Within OFR2, a neutral Ge vacancy in Hf2GeAs3 (P-4m2) (24-atom cell, from the pure elements) (remark: doubtful: it includes the strain energy of another functional's geometry) is found to have an E_f of 0.27 eV. Within BEEF-vdW, a neutral Al vacancy defect (5-fold site) in LaAl4 (I4/mmm, no. 139) (25-atom cell, La-rich) is found to have an E_f of -0.07 eV. Within r2SCAN+D3(BJ)+SOC, neutral antisite K on the Cs sublattice in CsKCdSn (Amm2, no. 38) (32-atom cell, from the pure elements) is found to have an E_f of -0.02 eV. Neutral antisite N on the P sublattice (site 2 of 2) in B6N3P2As (P3m1, no. 156) (48-atom cell, from the pure elements) was studied in r2SCAN+SOC (remark: doubtful: it includes the strain energy of another functional's geometry), where its E_f equals -1.02 eV. Within PET-OMat-S (machine-learned potential), neutral antisite Ru on the Mg sublattice in MgRuO4 (Pnc2, no. 30) (24-atom cell, from the pure elements) is found to have an E_f of 2.10 eV. Within PBEsol+D3, a neutral Cd-on-Hg antisite (next to 3 S and 1 Se) in CdHgSSe (Cm) (32-atom cell, from the pure elements) (remark: doubtful: it includes the strain energy of another functional's geometry) is found to have an E_f of -0.57 eV. A neutral Pd vacancy in Hf2PdH2 (I4/mmm) (25-atom cell, from the pure elements) was studied in PBEsol, where its E_f equals 2.49 eV. A neutral Pd vacancy defect in V3Pd2 (I4/mmm, no. 139) (25-atom cell, V-rich) was studied in AM05 (remark: doubtful: it includes the strain energy of another functional's geometry), where its E_f equals 1.79 eV. A neutral Zn vacancy defect (site 2 of 4) in ScHf3Zn8 (P3m1, no. 156) (36-atom cell, from the pure elements) was studied in SevenNet-l3i5 (machine-learned potential), where its E_f equals 1.61 eV. A neutral Y-on-Ga antisite (5-fold site) in YGa6 (P4/nbm) (28-atom cell, Ga-rich) was studied in r2SCAN+rVV10+SOC (remark: doubtful), where its E_f equals 3.70 eV. Within SevenNet-0 (machine-learned potential), a neutral Se vacancy defect (next to 3 K, 1 Sr and 2 Th) in K2SrThSe4 (P2/m, no. 10) (32-atom cell, from the pure elements) is found to have an E_f of 2.89 eV. A neutral Cu interstitial in MgZn4S3Te2 (Cm) (30-atom cell, from the pure elements) was studied in r2SCAN+D3(BJ)-ATM, where its E_f equals 2.04 eV. Within LDA, a neutral I vacancy defect (site 1 of 2) in silver(I) iodide (P63mc, no. 186) (32-atom cell, I-rich) (remark: doubtful: it includes the strain energy of another functional's geometry) is found to have an E_f of 3.42 eV. Within PBEsol, a neutral Al vacancy defect (6-fold site) in Rh2Al3 (P-3m1, no. 164) (30-atom cell, Al-rich) is found to have an E_f of 3.08 eV. A neutral Se vacancy defect (site 9 of 9) in Ta2Sn3SSe9 (P1, no. 1) (30-atom cell, from the pure elements) was studied in HSE06+D3(BJ) (remark: doubtful: it includes the strain energy of another functional's geometry), where its E_f equals 1.75 eV. Neutral antisite Ag on the Sr sublattice in SrYAgSe3 (P21/m, no. 11) (24-atom cell, from the pure elements) was studied in SevenNet-0 (machine-learned potential), where its E_f equals 4.32 eV. Within r²SCAN, a neutral Se-on-Ag antisite in AgSn2TeSe3 (R-3m) (28-atom cell, from the pure elements) is found to have an E_f of 0.96 eV. Within r²SCAN, a neutral Zn vacancy defect (site 4 of 4) in Hg2Zn4STe5 (Cm, no. 8) (36-atom cell, from the pure elements) is found to have an E_f of 2.77 eV. Within HSE06, a neutral Cu vacancy defect (4-fold site) in La3Cu4P4 (Immm, no. 71) (33-atom cell, from the pure elements) (remark: doubtful: it includes the strain energy of another functional's geometry) is found to have an E_f of 0.18 eV. A neutral Ta vacancy (site 2 of 3) in TaMoC2 (P-6) (36-atom cell, from the pure elements) was studied in optB88-vdW (remark: doubtful: it includes the strain energy of another functional's geometry), where its E_f equals 7.00 eV. A neutral S vacancy defect (next to 3 Ge) in SnGe6S3Te4 (Cm, no. 8) (28-atom cell, from the pure elements) was studied in HSE06 (remark: doubtful: it includes the strain energy of another functional's geometry), where its E_f equals 1.46 eV. Within r²SCAN, neutral antisite Zn on the Rh sublattice in RhAg3Zn4 (P4/mmm, no. 123) (32-atom cell, from the pure elements) (remark: doubtful) is found to have an E_f of 1.04 eV. Neutral antisite P on the In sublattice (next to 3 As and 1 P) in In4Ga2PAs5 (C2, no. 5) (36-atom cell, from the pure elements) was studied in r2SCAN+rVV10, where its E_f equals 2.54 eV. A neutral Y vacancy (next to 1 P, 2 Pt and 3 Se) in Y8Pt3PSe4 (R-3m) (32-atom cell, from the pure elements) was studied in PBEsol, where its E_f equals 3.11 eV. Within SevenNet-0 (machine-learned potential), a neutral W interstitial in TaW3S7Se (Cm, no. 8) (24-atom cell, from the pure elements) (remark: doubtful: it includes the strain energy of another functional's geometry) is found to have an E_f of 1.69 eV. A neutral O vacancy (4-fold site) in Li2HfTeO6 (R3) (70-atom cell, from the pure elements) was studied in LDA (remark: doubtful: it includes the strain energy of another functional's geometry), where its E_f equals 3.36 eV. A neutral Ga interstitial in ordered In0.875Ga0.125Te (C2, no. 5) (32-atom cell, from the pure elements) was studied in HSE06 (remark: doubtful: it includes the strain energy of another functional's geometry), where its E_f equals 2.07 eV. A neutral K vacancy in RbKMgH4 (I4mm) (63-atom cell, from the pure elements) was studied in r²SCAN, where its E_f equals 3.54 eV. Within HSE06, a neutral Mg vacancy defect (site 4 of 4) in Mg9In2Sn (P4/mmm, no. 123) (24-atom cell, from the pure elements) (remark: doubtful: it includes the strain energy of another functional's geometry) is found to have an E_f of 0.76 eV. Within r²SCAN, a neutral Mg vacancy (site 1 of 2) in Mg4CdZnO6 (C2/m) (24-atom cell, from the pure elements) is found to have an E_f of 8.44 eV. Within SevenNet-l3i5 (machine-learned potential), a neutral Si vacancy (site 5 of 5) in GeSi11 (P31m) (36-atom cell, Si-rich) is found to have an E_f of 2.18 eV. Within PET-OMat-S (machine-learned potential), a neutral Al vacancy defect (site 4 of 4) in GaAl2PSb2 (P1, no. 1) (24-atom cell, from the pure elements) is found to have an E_f of 2.61 eV.